| formula | space group | case | method | remark | result |
|---|---|---|---|---|---|
| Hf2PdSi2 | C2/m | (100) surface, 13.4 Å film | HSE06 | - | electron work function 4.1 eV |
| K3LaBr6 | R-3 | (11-20) surface, 4.1 Å film | rev-vdW-DF2 | - | E_vac − E_VBM 6.0 eV |
| Ni5Pt4 | - | (100) surface slab, approximately 8 Å thick, {110} in cubic notation, with cobalt replacing the outermost nickel | PBEsol | - | electron work function 4.8 eV |
| AlTi2W | P4/mmm | (1 1 0) surface plane, 11.4 Å thick layer | optB88-vdW | doubtful: it includes the strain energy of another functional's geometry | specific surface energy 2.3 J m⁻² |
| Ag3AsSe4 | P-43m | Si_As, 1 of 4 replaced | LDA | - | electronic density of states near the Fermi level (within about 0.4 eV) 0.468 states/eV per atom |
| F6K2LiRh | Fm-3m | - | LDA | doubtful | hole effective mass (harmonic mean over directions) 4.244 m_e |
| Ruddlesden-Popper Cd2Cl7Rb3 | - | (0 0 1) surface plane, 13.1 Å thick layer | LDA | - | specific surface energy 0.2 J m⁻² |
| HfAgZn | - | (11-20) film, about 9 Å thick, with In for the outermost Ag | HISS | doubtful | electron work function 4.5 eV |
| AlAuS2 | R-3m | - | PBEsol | - | bulk elastic modulus 86 GPa |
| magnesium hexafluorostannate (MgSnF6) | R-3 | Si_Sn, 1 of 4 replaced | HSE06 | - | calculated largest E_g near the Fermi energy 7.268 eV; calculated energy gap between occupied and unoccupied states 7.268 eV |
| Rh3Al2Pt22 | P1 | close pair | r2SCAN | - | minimum Al–Al separation 2.933 Å |
| AsC2PTi4 | P-6m2 | (11-20) surface plane, 7.8 Å thick layer | r2SCAN+SOC | - | specific surface energy 2.2 J m⁻² |
| Al5MnPd4 | P4/mmm | (1 1 0) surface plane, 8.5 Å thick layer | HSE06 | - | calculated band-gap energy 0.0 eV |
| F7In3Se | P3m1 | - | LDA | - | mean atomic volume 20 Å3/atom |
| YAu4Zn3 | R-3m | (10-10) surface, 3.8 Å film | N12 | doubtful: it includes the strain energy of another functional's geometry | specific surface energy 1.1 J m⁻² |
| AlC2PV4 | P-6m2 | (11-20) surface plane, 5.9 Å thick layer | r2SCAN | - | specific surface energy 2.8 J m⁻² |